According to DFT-r2SCAN, PbMg38O39 [I4/m] has a density of 3.94 g/cm3, an energy relative to competing phases of 51 meV atom⁻¹ and a cohesive energy E_c of 5.18 eV atom⁻¹.

At the DFT-r2SCAN level, CaMg2Cl6 [P-31m] shows a density of 2.36 g/cm3, an energy relative to competing phases of 6 meV atom⁻¹ and a cohesive energy E_c of 3.83 eV atom⁻¹.